Simulation summary

[PBE] HfSn2SiO8 (C2): energy of mixing from HfSi3O8 and HfSn3O8 in the C2 structure = 17.61 meV/atom